DFT results

We ran PBEsol0 on KCd2Zn2As3 (R-3m) and found that its calculated band gap is 1.07 eV.
When CuAl5 (No. 164) is calculated with MS0, the calculated band gap is 0.00 eV.
We ran GW (G₀W₀@r2SCAN) on Sn3Si3N8 (No. 5) (uniaxial [001] strain of +1.5%, laterally clamped) and found that its calculated band gap is 2.75 eV.
We ran HSE06 on LuZrNO2 (No. 24) (at 8 GPa) and found that its calculated band gap is 3.48 eV.